First-principles data

Compound	Space group	System	Method	Result
Pt4Si7	P-43m, No. 215	-	r2SCAN meta-GGA	density ρ 8.78 g/cm³; E_coh per atom 5.47 eV atom⁻¹; density of states at the Fermi level 0.272 per eV per atom
Al2TiSi	I4/mmm, No. 139	-	r2SCAN meta-GGA	formation energy -0.41 eV atom⁻¹
CdBe2Se3	Cmc21	(010) surface	r2SCAN meta-GGA	surface energy γ 0.42 J/m^2
CuGe2As3	Cc, No. 9	-	RPBE	RPBE adsorption energy of H -0.42 eV